Simulation summary

At the HSE06 level, Ag₄SiGeS₆ [P1] (+1% uniaxial strain along [100]) shows a computed E_g^dir of 1.967 eV.
At the r2SCAN level, LiCa [Pm-3m] shows an average volume per atom of 32.1 Å³ per atom.
At the PBEsol level, Al₄In₃As₄P₃ [R3m] shows a reciprocal of the direction-averaged inverse hole effective mass of 0.195 mₑ.
At the optPBE-vdW level, Hg₄BeTe₅ [I-4] (+0.8% biaxial strain in the (001) plane) shows a strain energy E_s of 0.481 meV/atom and an average in-plane normal stress (+ tensile, − compressive) of 0.282 GPa.
According to HSE06, Sc2Ir3Sn2 [R3m] has a computed bandgap energy of 0.00 eV.
According to MS2, Hg3ZnS2Te2 [P3m1] (remark: doubtful: it includes the strain energy of another functional's geometry) has an E_f of -0.23 eV/atom.
At the PBEsol level, Al₂Fe₆O [Fm-3m] shows a lowest ω_opt(Γ) (< 0 if imaginary) of 137.4 cm-1.
According to HSE06, Cd₃HgS₃Te [P3m1] has a computed bandgap energy of 0.26 eV.
At the GAM level, CuPt₅Co₄ [P4/mmm] (+2% biaxial strain in the (001) plane) shows a computed bandgap energy of 0.00 eV.
At the BEEF-vdW level, SnCu₂Te₃ [Cmc2₁] shows a computed bandgap energy of 0.00 eV.
At the PBEsol level, Sn₄N [Cmce] shows an E_f of 0.24 eV/atom.
According to AM05, NbV5C4 [P4/m] (remark: doubtful: it includes the strain energy of another functional's geometry) has an E_f of -0.32 eV/atom.